Computed values

Sr2CuGaO3S (space group P4/nmm) was studied in r2SCAN, where its ratio of bulk to shear moduli (K/G) equals 1.77, its longitudinal sound velocity equals 5.76 km s⁻¹, its transverse sound velocity equals 3.27 km s⁻¹, its average speed of sound equals 3.63 km s⁻¹, its Debye temperature TD equals 442 K and its minimum phonon thermal conductivity equals 1.1 W/(m·K).
Mg2Pd3Ag (space group P4/mmm) was studied in r2SCAN (remark: metallic, and in good metals electrons carry most of the heat), where its ratio of bulk to shear moduli (K/G) equals 3.29, its longitudinal sound velocity equals 4.40 km s⁻¹, its transverse sound velocity equals 2.04 km s⁻¹, its average speed of sound equals 2.30 km s⁻¹, its Debye temperature TD equals 274 K and its minimum phonon thermal conductivity equals 0.75 W/(m·K).
Within r2SCAN, tetragonal BaRu4B4 (space group P42/n, no. 86) (remark: metallic, and in good metals electrons carry most of the heat) is found to have a ratio of bulk to shear moduli (K/G) of 2.33, a longitudinal sound velocity of 6.30 km s⁻¹, a transverse sound velocity of 3.29 km s⁻¹, an average speed of sound of 3.68 km s⁻¹, a Debye temperature TD of 465 K and a minimum phonon thermal conductivity of 1.3 W/(m·K).
Within r2SCAN, TaMn3Ni12 (space group P4/mmm) (remark: metallic, and in good metals electrons carry most of the heat) is found to have a ratio of bulk to shear moduli (K/G) of 1.97, a longitudinal sound velocity of 5.87 km s⁻¹, a transverse sound velocity of 3.23 km s⁻¹, an average speed of sound of 3.60 km s⁻¹, a Debye temperature TD of 476 K and a minimum phonon thermal conductivity of 1.4 W/(m·K).
Within r2SCAN, PdSbAs (space group P213) (remark: metallic, and in good metals electrons carry most of the heat) is found to have a ratio of bulk to shear moduli (K/G) of 2.29, a longitudinal sound velocity of 4.58 km s⁻¹, a transverse sound velocity of 2.41 km s⁻¹, an average speed of sound of 2.69 km s⁻¹, a Debye temperature TD of 292 K and a minimum phonon thermal conductivity of 0.69 W/(m·K).
Within r2SCAN, trigonal ordered Zr0.75Ti0.25Mn2 (space group P3m1, no. 156) (remark: metallic, and in good metals electrons carry most of the heat) is found to have a ratio of bulk to shear moduli (K/G) of 1.04, a longitudinal sound velocity of 5.41 km s⁻¹, a transverse sound velocity of 3.52 km s⁻¹, an average speed of sound of 3.86 km s⁻¹, a Debye temperature TD of 455 K and a minimum phonon thermal conductivity of 1.1 W/(m·K).
Within r2SCAN+U+rVV10, orthorhombic Ag2CoF5 (space group Pbam, no. 55) (remark: metallic, and in good metals electrons carry most of the heat) is found to have a ratio of bulk to shear moduli (K/G) of 3.58, a longitudinal sound velocity of 4.25 km s⁻¹, a transverse sound velocity of 1.92 km s⁻¹, an average speed of sound of 2.16 km s⁻¹, a Debye temperature TD of 281 K and a minimum phonon thermal conductivity of 0.86 W/(m·K).
Within r2SCAN+U+rVV10, CsTiBr3 (space group C2/m) is found to have a ratio of bulk to shear moduli (K/G) of 2.45, a longitudinal sound velocity of 2.56 km s⁻¹, a transverse sound velocity of 1.32 km s⁻¹, an average speed of sound of 1.47 km s⁻¹, a Debye temperature TD of 138 K and a minimum phonon thermal conductivity of 0.29 W/(m·K).
Within r2SCAN, hexagonal ZrCo3Si2 (space group P6/mmm, no. 191) (remark: metallic, and in good metals electrons carry most of the heat) is found to have a ratio of bulk to shear moduli (K/G) of 1.52, a longitudinal sound velocity of 7.60 km s⁻¹, a transverse sound velocity of 4.50 km s⁻¹, an average speed of sound of 4.98 km s⁻¹, a Debye temperature TD of 638 K and a minimum phonon thermal conductivity of 1.7 W/(m·K).
tetragonal Fe2Pt9Au (space group P4/mmm, no. 123) was studied in r2SCAN (remark: metallic, and in good metals electrons carry most of the heat), where its ratio of bulk to shear moduli (K/G) equals 3.31, its longitudinal sound velocity equals 4.23 km s⁻¹, its transverse sound velocity equals 1.96 km s⁻¹, its average speed of sound equals 2.21 km s⁻¹, its Debye temperature TD equals 266 K and its minimum phonon thermal conductivity equals 0.74 W/(m·K).
Within r2SCAN, orthorhombic Ni5Ir3 (space group Cmmm, no. 65) (remark: metallic, and in good metals electrons carry most of the heat) is found to have a ratio of bulk to shear moduli (K/G) of 2.16, a longitudinal sound velocity of 5.28 km s⁻¹, a transverse sound velocity of 2.82 km s⁻¹, an average speed of sound of 3.15 km s⁻¹, a Debye temperature TD of 410 K and a minimum phonon thermal conductivity of 1.2 W/(m·K).
monoclinic CaLaCrMoO6 (space group Pc, no. 7) was studied in r2SCAN+U, where its ratio of bulk to shear moduli (K/G) equals 2.20, its longitudinal sound velocity equals 7.13 km s⁻¹, its transverse sound velocity equals 3.80 km s⁻¹, its average speed of sound equals 4.24 km s⁻¹, its Debye temperature TD equals 552 K and its minimum phonon thermal conductivity equals 1.6 W/(m·K).
Sr2TeSe (space group R3m) was studied in r2SCAN+rVV10, where its ratio of bulk to shear moduli (K/G) equals 1.71, its longitudinal sound velocity equals 3.91 km s⁻¹, its transverse sound velocity equals 2.25 km s⁻¹, its average speed of sound equals 2.49 km s⁻¹, its Debye temperature TD equals 230 K and its minimum phonon thermal conductivity equals 0.45 W/(m·K).
Within r2SCAN, hexagonal Mn4CoZnN2 (space group P-6m2, no. 187) (remark: metallic, and in good metals electrons carry most of the heat) is found to have a ratio of bulk to shear moduli (K/G) of 1.41, a longitudinal sound velocity of 5.97 km s⁻¹, a transverse sound velocity of 3.61 km s⁻¹, an average speed of sound of 3.99 km s⁻¹, a Debye temperature TD of 530 K and a minimum phonon thermal conductivity of 1.5 W/(m·K).
cubic spinel Zn2GeO4 (space group Fd-3m) was studied in r2SCAN, where its ratio of bulk to shear moduli (K/G) equals 2.60, its longitudinal sound velocity equals 6.92 km s⁻¹, its transverse sound velocity equals 3.49 km s⁻¹, its average speed of sound equals 3.91 km s⁻¹, its Debye temperature TD equals 535 K and its minimum phonon thermal conductivity equals 1.6 W/(m·K).
Within r2SCAN+U, triclinic Ag2Mn3(P2O7)2 (space group P-1, no. 2) is found to have a ratio of bulk to shear moduli (K/G) of 2.94, a longitudinal sound velocity of 5.75 km s⁻¹, a transverse sound velocity of 2.78 km s⁻¹, an average speed of sound of 3.13 km s⁻¹, a Debye temperature TD of 408 K and a minimum phonon thermal conductivity of 1.2 W/(m·K).
Within r2SCAN+rVV10, monoclinic C10H16BrN3 (space group Cc, no. 9) is found to have a ratio of bulk to shear moduli (K/G) of 3.19, a longitudinal sound velocity of 3.30 km s⁻¹, a transverse sound velocity of 1.55 km s⁻¹, an average speed of sound of 1.75 km s⁻¹, a Debye temperature TD of 244 K and a minimum phonon thermal conductivity of 0.79 W/(m·K).
orthorhombic C8H16Br4S4Sn (space group Cmcm, no. 63) was studied in r2SCAN+rVV10, where its ratio of bulk to shear moduli (K/G) equals 1.78, its longitudinal sound velocity equals 3.15 km s⁻¹, its transverse sound velocity equals 1.79 km s⁻¹, its average speed of sound equals 1.99 km s⁻¹, its Debye temperature TD equals 253 K and its minimum phonon thermal conductivity equals 0.68 W/(m·K).
tetragonal La5PS4 (space group I4/mmm, no. 139) was studied in r2SCAN+rVV10 (remark: metallic, and in good metals electrons carry most of the heat), where its ratio of bulk to shear moduli (K/G) equals 1.89, its longitudinal sound velocity equals 5.15 km s⁻¹, its transverse sound velocity equals 2.87 km s⁻¹, its average speed of sound equals 3.19 km s⁻¹, its Debye temperature TD equals 322 K and its minimum phonon thermal conductivity equals 0.70 W/(m·K).
Within r2SCAN, MnNi15Al4 (space group P4/mmm) (remark: metallic, and in good metals electrons carry most of the heat) is found to have a ratio of bulk to shear moduli (K/G) of 1.97, a longitudinal sound velocity of 6.50 km s⁻¹, a transverse sound velocity of 3.57 km s⁻¹, an average speed of sound of 3.98 km s⁻¹, a Debye temperature TD of 533 K and a minimum phonon thermal conductivity of 1.5 W/(m·K).
BaDy2S4 (space group Pnma) was studied in r2SCAN+rVV10, where its ratio of bulk to shear moduli (K/G) equals 1.86, its longitudinal sound velocity equals 4.56 km s⁻¹, its transverse sound velocity equals 2.55 km s⁻¹, its average speed of sound equals 2.84 km s⁻¹, its Debye temperature TD equals 288 K and its minimum phonon thermal conductivity equals 0.62 W/(m·K).
monoclinic Ba2Pt6SnP (space group C2/m, no. 12) was studied in r2SCAN (remark: metallic, and in good metals electrons carry most of the heat), where its ratio of bulk to shear moduli (K/G) equals 3.39, its longitudinal sound velocity equals 3.56 km s⁻¹, its transverse sound velocity equals 1.64 km s⁻¹, its average speed of sound equals 1.85 km s⁻¹, its Debye temperature TD equals 195 K and its minimum phonon thermal conductivity equals 0.48 W/(m·K).
Within r2SCAN, ThGe (space group Fm-3m) (remark: metallic, and in good metals electrons carry most of the heat) is found to have a ratio of bulk to shear moduli (K/G) of 1.88, a longitudinal sound velocity of 4.16 km s⁻¹, a transverse sound velocity of 2.32 km s⁻¹, an average speed of sound of 2.58 km s⁻¹, a Debye temperature TD of 252 K and a minimum phonon thermal conductivity of 0.53 W/(m·K).
monoclinic Bi2InGaO6 (space group P21/c, no. 14) was studied in r2SCAN, where its ratio of bulk to shear moduli (K/G) equals 2.58, its longitudinal sound velocity equals 5.18 km s⁻¹, its transverse sound velocity equals 2.62 km s⁻¹, its average speed of sound equals 2.93 km s⁻¹, its Debye temperature TD equals 374 K and its minimum phonon thermal conductivity equals 1.1 W/(m·K).